{"formula": "Mo5Si3", "sg": "I4/mcm", "case": "Si antisite on the Mo site (Si_{Mo}), molybdenum site at Wyckoff position 4b", "xc": "r²SCAN + dilute-defect thermodynamics", "remark": "not checked against measurements", "low-temperature effective formation energy at exact stoichiometry [eV]": 1.68}
{"formula": "CaSi2", "sg": "R-3m", "case": "Si vacancy, the 6c Si site whose nearest neighbor is Si at 2.38 Å", "xc": "PBEsol + dilute-defect thermodynamics", "remark": "not checked against measurements", "low-temperature effective formation energy at exact stoichiometry [eV]": 0.98}
{"formula": "OsSi", "sg": "Pm-3m", "case": "vacant Os site (Va_{Os})", "xc": "RPBE + dilute-defect thermodynamics", "remark": "not checked against measurements", "low-temperature effective formation energy at exact stoichiometry [eV]": 0.94}
{"formula": "CaSi", "sg": "Cmcm", "case": "Ca on Si's site", "xc": "RPBE + dilute-defect thermodynamics", "remark": "not checked against measurements", "low-temperature effective formation energy at exact stoichiometry [eV]": 3.22}
{"formula": "LaSi2", "sg": "I41/amd", "case": "La vacancy", "xc": "r²SCAN + dilute-defect thermodynamics", "remark": "not checked against measurements", "low-temperature effective formation energy at exact stoichiometry [eV]": 0.78}
{"formula": "Al5W", "sg": "P6322", "case": "W vacancy", "xc": "PBEsol + dilute-defect thermodynamics", "remark": "not checked against measurements", "low-temperature effective formation energy at exact stoichiometry [eV]": 2.14}
{"formula": "RhAl", "sg": "Pm-3m", "case": "vacant Al site (Va_{Al})", "xc": "r²SCAN + dilute-defect thermodynamics", "remark": "not checked against measurements", "low-temperature effective formation energy at exact stoichiometry [eV]": 0.82}
{"formula": "HfSi2", "sg": "Cmcm", "case": "Si antisite on the Hf site (Si_{Hf})", "xc": "PBEsol + dilute-defect thermodynamics", "remark": "not checked against measurements", "low-temperature effective formation energy at exact stoichiometry [eV]": 1.68}
{"formula": "Cu2Al3", "sg": "P-3m1", "case": "vacant Cu site (Va_{Cu})", "xc": "RPBE + dilute-defect thermodynamics", "remark": "not checked against measurements; defects are too plentiful for the dilute model", "low-temperature effective formation energy at exact stoichiometry [eV]": 0.20}
{"formula": "Al2Ti", "sg": "Cmmm", "case": "Al antisite on the Ti site (Al_{Ti}), cell chosen so that a < b", "xc": "r²SCAN + dilute-defect thermodynamics", "remark": "not checked against measurements", "low-temperature effective formation energy at exact stoichiometry [eV]": 1.15}
{"formula": "LuSi", "sg": "Cmcm", "case": "Lu antisite on the Si site (Lu_{Si})", "xc": "r²SCAN + dilute-defect thermodynamics", "remark": "not checked against measurements", "low-temperature effective formation energy at exact stoichiometry [eV]": 4.59}
{"formula": "ZrSi2", "sg": "Cmcm", "case": "interstitial Zr", "xc": "r²SCAN + dilute-defect thermodynamics", "remark": "not checked against measurements; a host atom left its site as it relaxed", "low-temperature effective formation energy at exact stoichiometry [eV]": 6.38}
{"formula": "Al3Zr", "sg": "I4/mmm", "case": "Al antisite on the Zr site (Al_{Zr}), Al3Zr-type structure", "xc": "RPBE + dilute-defect thermodynamics", "remark": "not checked against measurements", "low-temperature effective formation energy at exact stoichiometry [eV]": 1.84}
{"formula": "Ru2Al3", "sg": "I4/mmm", "case": "vacant Ru site (Va_{Ru})", "xc": "RPBE + dilute-defect thermodynamics", "remark": "not checked against measurements", "low-temperature effective formation energy at exact stoichiometry [eV]": 1.86}
{"formula": "Ni2Si", "sg": "Pnma", "case": "Si vacancy", "xc": "PBEsol + dilute-defect thermodynamics", "remark": "not checked against measurements", "low-temperature effective formation energy at exact stoichiometry [eV]": 1.17}
{"formula": "Pd2Si", "sg": "P-62m", "case": "Pd self-interstitial (Pd_{i})", "xc": "PBEsol + dilute-defect thermodynamics", "remark": "not checked against measurements; the crystal distorts easily, so it may depend on the cell; a host atom left its site as it relaxed; may depend on the cell's size", "low-temperature effective formation energy at exact stoichiometry [eV]": 0.92}
{"formula": "Al2Ca", "sg": "Fd-3m", "case": "interstitial Al", "xc": "PBEsol + dilute-defect thermodynamics", "remark": "not checked against measurements; a host atom left its site as it relaxed", "low-temperature effective formation energy at exact stoichiometry [eV]": 2.99}
{"formula": "Al4Ca", "sg": "I4/mmm", "case": "vacant Ca site (Va_{Ca})", "xc": "r²SCAN + dilute-defect thermodynamics", "remark": "not checked against measurements", "low-temperature effective formation energy at exact stoichiometry [eV]": 0.66}
{"formula": "OsAl", "sg": "Pm-3m", "case": "Os self-interstitial (Os_{i})", "xc": "PBEsol + dilute-defect thermodynamics", "remark": "not checked against measurements; a host atom left its site as it relaxed; may not be converged with the cell's size", "low-temperature effective formation energy at exact stoichiometry [eV]": 6.68}
{"formula": "RuAl", "sg": "Pm-3m", "case": "Al antisite on the Ru site (Al_{Ru})", "xc": "RPBE + dilute-defect thermodynamics", "remark": "not checked against measurements", "low-temperature effective formation energy at exact stoichiometry [eV]": 1.04}
{"formula": "Os2Al3", "sg": "I4/mmm", "case": "Os antisite on the Al site (Os_{Al}), 4e sublattice of Al", "xc": "PBEsol + dilute-defect thermodynamics", "remark": "not checked against measurements; it's magnetic in only some functionals", "low-temperature effective formation energy at exact stoichiometry [eV]": 1.92}
{"formula": "Al8Mo3", "sg": "C2/m", "case": "Al vacancy, the 4i Al site whose nearest neighbor is Mo at 2.55 Å, cell with β = 101°", "xc": "RPBE + dilute-defect thermodynamics", "remark": "not checked against measurements", "low-temperature effective formation energy at exact stoichiometry [eV]": 1.74}
{"formula": "Al3Hf", "sg": "I4/mmm", "case": "Al self-interstitial (Al_{i}), D0_22 structure", "xc": "RPBE + dilute-defect thermodynamics", "remark": "not checked against measurements; a host atom left its site as it relaxed", "low-temperature effective formation energy at exact stoichiometry [eV]": 0.98}
{"formula": "TaSi2", "sg": "P6222", "case": "vacant Si site (Va_{Si})", "xc": "PBEsol + dilute-defect thermodynamics", "remark": "not checked against measurements", "low-temperature effective formation energy at exact stoichiometry [eV]": 2.05}
{"formula": "Al3Ni", "sg": "Pnma", "case": "vacant Al site (Va_{Al}), Al site, Wyckoff 4c", "xc": "PBEsol + dilute-defect thermodynamics", "remark": "not checked against measurements", "low-temperature effective formation energy at exact stoichiometry [eV]": 1.59}
{"formula": "Ni2Al3", "sg": "P-3m1", "case": "vacant Al site (Va_{Al}), Al site with multiplicity 1 and Wyckoff letter a", "xc": "r²SCAN + dilute-defect thermodynamics", "remark": "not checked against measurements", "low-temperature effective formation energy at exact stoichiometry [eV]": 2.95}
{"formula": "PdAl", "sg": "P213", "case": "Pd antisite on the Al site (Pd_{Al})", "xc": "PBEsol + dilute-defect thermodynamics", "remark": "not checked against measurements", "low-temperature effective formation energy at exact stoichiometry [eV]": 1.60}
{"formula": "Pt2Al3", "sg": "P-3m1", "case": "Al self-interstitial (Al_{i})", "xc": "r²SCAN + dilute-defect thermodynamics", "remark": "not checked against measurements", "low-temperature effective formation energy at exact stoichiometry [eV]": 1.49}
{"formula": "RuSi", "sg": "Pm-3m", "case": "vacant Si site (Va_{Si})", "xc": "PBEsol + dilute-defect thermodynamics", "remark": "not checked against measurements; may not be converged with the cell's size", "low-temperature effective formation energy at exact stoichiometry [eV]": 0.78}
{"formula": "Al3Nb", "sg": "I4/mmm", "case": "Al self-interstitial (Al_{i}), D0_22 structure", "xc": "r²SCAN + dilute-defect thermodynamics", "remark": "not checked against measurements; a host atom left its site as it relaxed; may not be converged with the cell's size", "low-temperature effective formation energy at exact stoichiometry [eV]": 3.55}
{"formula": "CoSi", "sg": "P213", "case": "Si antisite on the Co site (Si_{Co})", "xc": "r²SCAN + dilute-defect thermodynamics", "remark": "not checked against measurements; may not be converged with the cell's size", "low-temperature effective formation energy at exact stoichiometry [eV]": 3.70}
{"formula": "Al3Ti", "sg": "I4/mmm", "case": "interstitial Ti, D022 structure", "xc": "r²SCAN + dilute-defect thermodynamics", "remark": "not checked against measurements; a host atom left its site as it relaxed; may not be converged with the cell's size", "low-temperature effective formation energy at exact stoichiometry [eV]": 4.21}